With RPBE//r²SCAN+rVV10, we obtain for the reaction Zr(acnac)2* + 2 F* → Zr vacancy + ZrF2(acnac)2(g) (acnac = 4-iminopent-2-en-2-olate) at a top Zr atom (originally bonded to 6 F; already out on the surface, 6.4 Å from its lattice site) on fluorinated m-ZrO2(-111) with 18.0 F/nm² (for a reconstructed variant of the surface, lateral cell area 1.33 nm²) (remark: not checked against measurements; includes a rearrangement of the surface; the surface has many rebuilt forms, and lower ones may exist; the surface is metastable, as it has a lower form) a desorption energy of the etch product of 0.57 eV.